At the DFT-HSE06 level, Hf on In's site next to a vacancy of Ga in InGaZnO4 (P2/m) (Ga and Zn ordered in rows, charge -1, spin 1/2, on the In site with 6 O at a mean 2.19 Å, about C1 symmetry, nucleus: Ga with 5 O at 1.80 to 2.17 Å, 2.17 Å from the atom with the most spin) shows a quadrupole coupling eQVzz/h of ⁶⁹Ga of -21.1 MHz, a field-gradient asymmetry η of 0.33, a net spin on the atom (in its Voronoi cell) of -0.005 electrons, a net s spin on the atom (in its PAW sphere) of -0.003 electrons and a net p spin on the atom (in its PAW sphere) of -0.005 electrons.